First-principles data

Ir<sub>3</sub>B(11-20) slab [No. 167] / r2SCAN meta-GGA / surface energy per unit area: 2.00 J m-2
BaGa<sub>4</sub>O<sub>7</sub> [No. 163] / r2SCAN meta-GGA / formation enthalpy: -2.32 eV per atom
MnCoGa [No. 164] / r2SCAN meta-GGA / total magnetic moment per atom: 0.00 μ_B/atom
AuSbTe<sub>3</sub> [No. 194] / r²SCAN+rVV10 / mean atomic volume: 31.1 Å³ per atom
FeScO3 [P63cm] / r²SCAN+U / ρ: 4.44 g/cm^3 / energy above the lowest-energy combination of other phases: 23 meV atom⁻¹
AgCuO [No. 67] / r2SCAN meta-GGA / ρ: 6.88 g/cm^3 / energy of cohesion: 3.56 eV per atom
rocksalt GdN(100) slab / r2SCAN meta-GGA / surface energy per unit area: 1.01 J m-2
Pd2HgPb [Fm-3m] / r2SCAN meta-GGA / bulk modulus B: 111 GPa